## tungsten substituted for silicon at the (131) twin boundary in C54-structured TiSi$_2$, in place of one silicon atom 1.4 Å off the boundary plane, one impurity atom per 0.73 nm², indexed with a < b < c
r²SCAN results
remark: not checked against measurements
segregation energy relative to a substitutional site in bulk TiSi$_2$ (negative = favorable segregation): -0.55 eV

## substitutional Cl on a Ti site at the C54 TiSi$_2$(001)/N-terminated wurtzite AlN(000-1) coincidence interface, substituting on the most open Ti site, one solute atom per 0.79 nm², matched at 4:9 surface cells, rotated by 0.1°, AlN strained by 2.5% and 1.9%, with a the shortest axis and c the longest
r²SCAN results
remark: not checked against measurements; an idealized interface, with no sites tried inside the AlN; the solute relaxes over 1 Å off that site
segregation energy relative to a substitutional site in bulk TiSi$_2$ (negative = favorable segregation): -2.67 eV